DFT results

formula; space group; functional; result
CuC2N2Se2; No. 2; PBEsol+DMFT; "largest lasting magnetic moment of any d shell in the paramagnetic regime 0.051 μ_B; largest instantaneous d-electron local moment 0.402 μ_B; quasiparticle mass enhancement 1/Z 1.012"
ordered Zr0.25Hf0.75C; No. 65; hybrid DFT (HSE06); computed electronic band gap 0.00 eV
Al5PAsSb3; No. 160; hybrid DFT (HSE06); computed electronic band gap 1.01 eV
BaCaSr4In2O2; No. 139; SCAN+rVV10; heat of formation -1.51 eV/atom